{"compound": "bare HfN(100) following fluorine adsorption, 14.7 × 10¹⁴ cm⁻² F added", "system": "reaction F(g) → F(surface), 0.81 nm^2 surface supercell", "method": "r2SCAN+rVV10", "remark": "not checked against measurements; a rebuilt layer, which a real surface needn't reach; r2SCAN+rVV10's magnetism here may be an artefact", "coverage-averaged reaction energy, 0 → this coverage [eV]": -5.92}
{"compound": "tetragonal GeO2", "system": "vanadium incorporated on the Ge sublattice, charge 0, spin 1/2, about D2h symmetry, nucleus: Ge with 6 O at 1.88 to 1.91 Å, 3.43 Å from the atom with the most spin, mean of 4 alike", "method": "HSE06 hybrid DFT", "e²qQ/h of ⁷³Ge [MHz]": 16.3, "EFG asymmetry parameter η": 0.51, "local spin population from Voronoi analysis [electrons]": 0.003, "Ns↑ − Ns↓ in the atom's PAW sphere [electrons]": 0.002, "p-orbital spin population in the atom's PAW sphere [electrons]": 0.002}
{"compound": "C_O with added H near the a-Al2O3/a-InGaZn4O7 interface", "system": "within non-crystalline Al2O3, 0.3 Å from interface no. 1", "method": "TASK", "remark": "one site in one model; the same calculation in HSE06 missed its lab check", "Fermi level above the amorphous InGaZn4O7 VBM at which charge states +1 and -1 have equal formation energy [eV]": 1.59}
{"compound": "reaction SiCl4* → SiCl3* + Cl* on Si-terminated CoSi2(111) precovered with 3.4 acac per nm²", "system": "1.49 nm² cell, acac: acetylacetonate", "method": "rev-vdW-DF2", "remark": "the layer has a lower arrangement that the search missed; the barrier may be too high, as the path starts above the reactants' lowest state; the surface itself rearranges; counts from the reactant's rearranged layer; the top may be too high, as its layer is in a higher form than the reactant's; the barrier may be too low, as DFT didn't follow the whole path", "dTS(Si-Cl), breaking bond [Å]": 2.36, "magnitude of the TS imaginary frequency with the slab atoms held fixed [cm^-1]": 165, "q_Bader(ads) at the TS [e]": -0.69, "zero-point energy correction to the forward activation energy [eV]": -0.05}
{"compound": "(100)-oriented MgO with a clean surface", "system": "ligand transfer O* + Hacnac → O-H* + acnac* (acnac = 4-iminopent-2-en-2-olate), which hands acnac to a top Mg atom (originally bonded to 5 O), 1.41 nm^2 surface supercell", "method": "transition-state theory on r2SCAN+rVV10", "remark": "not checked against measurements; the ligand ends on another atom", "log10 of the rate constant (s⁻¹) from the adsorbed state at 150 °C": 9.9, "log10 of the rate constant (s⁻¹) from the adsorbed state at 250 °C": 10.5, "log10 of the rate constant (s⁻¹) from the adsorbed state at 350 °C": 10.8}
{"compound": "NH3 on a ScSi(010) surface terminated by both Sc and Si atoms (indexed with c < a < b)", "method": "rev-vdW-DF2", "change in zero-point vibrational energy (ZPVE) upon adsorption [eV]": 0.07, "net charge of the adsorbed species by Bader analysis [e]": -0.02, "adsorbate-induced work function change, one adsorbate per 1.16 nm² [eV]": -0.43, "wavenumber of the stiffest harmonic adsorbate mode [cm^-1]": 3439}
{"compound": "ZnO", "system": "point defect Bi_{Zn}, charge +2, spin 1/2, about C3v symmetry, nucleus: Zn with 4 O at 1.92 to 2.05 Å, 2.05 Å from the atom with the most spin, mean of 6 alike", "method": "r2SCAN on HSE06 geometries", "⁶⁷Zn electric quadrupole coupling e²qQ/h [MHz]": 19.6, "local spin population from Voronoi analysis [electrons]": 0.003}
{"compound": "amorphous Ga2O3", "system": "reaction Ga-O + H2S → Ga-SH + H-O of one molecule with one Ga-O bond, at one 1.91 Å bond picked for a low transition state, with the attacked Ga bonded to 5 O, and the leaving O to 3 Ga at angles of 120° and 121° to the bond", "method": "transition-state theory on r2SCAN+rVV10", "remark": "not checked against measurements; a learned potential made the glass; other bonds change too; rough, as the saddle's unstable mode wasn't resolved; the attacked bond doesn't fully break; no tunnelling or back reaction", "pre-exponential factor including the ZPE term at 25 °C (log10 of the value in s⁻¹)": 12.6, "pre-exponential factor including the ZPE term at 400 °C (log10 of the value in s⁻¹)": 12.6, "pre-exponential factor including the ZPE term at 900 °C (log10 of the value in s⁻¹)": 12.6}